Crystal  Case  Theory  Remark  log10(equilibrium coverage) of the molecularly adsorbed species at 250 °C, as a fraction of sites and with reactions neglected
a-SiO2 (4.1 OH/nm²)  1-hexyne adsorbed, 10 Pa gas pressure, 1.45 nm² cell  transition-state theory on ωB97M-V//r²SCAN+rVV10  not checked against measurements; one patch of a glass that a learned potential made; the slab has a lower form  -4.6
a-Si3N4 with an areal density of 4.3 per nm² for NH2 and 4.3 per nm² for NH  tricarbonyl(trimethylenemethane)ruthenium adsorbed on a full inhibitor layer of 2,2,6,6-tetramethyl-3,5-heptanedione (enol) (bound by Hthd + NH2* → C11H19O2* + NH3; 1.7 per nm²), 10 Pa gas pressure, 1.16 nm² cell  transition-state theory on ωB97M-V//r²SCAN+rVV10  not checked against measurements; one patch of a glass that a learned potential made; the slab has a lower form; with estimated vibrations  -8.8
clean ruthenium (0001) surface  tricarbonyl(2,3-dimethylbutadiene)ruthenium adsorbed on a full inhibitor layer of bis(dimethylamino)dimethylsilane (bound by SiMe2(NMe2)2 → SiC6H17N2* + ½ H2; 1.9 per nm²), 10 Pa gas pressure, 1.57 nm² cell  transition-state theory on optB88-vdW//r²SCAN+rVV10  not checked against measurements; with estimated vibrations  -8.7
clean tungsten (110) surface  tetrakis(dimethylamido)molybdenum adsorbed on a full inhibitor layer of acetylacetone (enol) (bound by Hacac → C5H7O2* + ½ H2; 2.7 per nm²), 10 Pa gas pressure, 1.48 nm² cell  transition-state theory on optB88-vdW//r²SCAN+rVV10  not checked against measurements; with estimated vibrations  -7.0
clean (100) surface of TiN  (benzene)(1,3-cyclohexadiene)ruthenium adsorbed on a full inhibitor layer of acetic acid (bound by AcOH → C2H3O2* + ½ H2; 5.6 per nm²), less one molecule per cell,, 10 Pa gas pressure, 1.78 nm² cell  transition-state theory on optB88-vdW//r²SCAN+rVV10  not checked against measurements; its electronic state is in doubt; with estimated vibrations  -3.0